{"compound": "thermal atomic layer deposition of PtSi from sequential Pt(CH2CHCH2)2 and Si2H6 pulses on the silicon-terminated PtSi(011) surface (lattice parameters b < a < c)", "system": "doses: 10 Pa for 2 s then 100 Pa for 10 s, with 5 s purges", "method": "a mean-field microkinetic model on r2SCAN+rVV10//rev-vdW-DF2 (worse than guessing on published processes)", "remark": "this model missed its lab check; growth from the precursor alone may be false; the model has no sink for the precursor's carbon, so any that stays limits growth; saturation is unsure, as dense layers rebuild the surface; self-limited growth, with solid SiC favoured", "net growth per cycle (GPC) of Pt at 200 °C [atoms/nm²]": 0.51, "net growth per cycle (GPC) of Si at 200 °C [atoms/nm²]": 0.51}